Simulation summary

PBEsol gives orthorhombic SrCuO₂ ([001]–[100] shear strain: +3.38%) an electronic density of states near the Fermi level (within about 0.2 eV) of 0.170 states/eV per atom, a strain energy of 1.752 meV atom⁻¹ and a tangential stress of 1.177 GPa. PBEsol gives Rb₂Zn₂PAs [P3m1] a lowest optical phonon frequency at Γ (imaginary shown as negative) of -26.86 1/cm. HSE06 predicts that SrCaSnGeSe₄ [P1] has a V/N of 28 A^3/atom. MACE-MPA-0 (machine-learned potential) gives Ir₄Al₅ [P1̄] a lowest optical phonon frequency at Γ (imaginary shown as negative) of 71.31 1/cm.